Calculations on ThHTeI (space group R3m, No. 160) (evaluated at temperature T = 300 K) with r2SCAN+rVV10 yield a lattice thermal conductivity of 7.1 W/(m K), an isotopically pure lattice thermal conductivity of 7.2 W/(m K), a lattice thermal conductivity in 100 nm grains of 3.9 W/(m K), a lattice thermal diffusivity of 6.1 mm²/s, an isochoric heat capacity of 1.17 MJ/(m³ K) and a heat capacity weighted anharmonic linewidth percent of frequency of 1.3.

Calculations on BaLa2WO7 (space group P21/c, No. 14) (evaluated at temperature T = 600 K) with r²SCAN yield a lattice thermal conductivity of 1.5 W/(m K), an isotopically pure lattice thermal conductivity of 1.5 W/(m K), a lattice thermal conductivity in 100 nm grains of 1.3 W/(m K), a lattice thermal diffusivity of 0.55 mm²/s, an isochoric heat capacity of 2.66 MJ/(m³ K) and a heat capacity weighted anharmonic linewidth percent of frequency of 6.1.

Calculations on BaTm2S4 (space group Pnma, No. 62) (evaluated at temperature T = 600 K) with r2SCAN+rVV10 yield a lattice thermal conductivity of 2.0 W/(m K), an isotopically pure lattice thermal conductivity of 2.0 W/(m K), a lattice thermal conductivity in 100 nm grains of 1.5 W/(m K), a lattice thermal diffusivity of 1.2 mm²/s, an isochoric heat capacity of 1.65 MJ/(m³ K) and a heat capacity weighted anharmonic linewidth percent of frequency of 3.4.

With r²SCAN, we obtain for stillwellite-type PrGeBO5 (space group P31) (at 600 K) a lattice thermal conductivity (a) of 1.8 W/(m K), a lattice thermal conductivity (b) of 1.8 W/(m K) and a lattice thermal conductivity (c) of 3.3 W/(m K).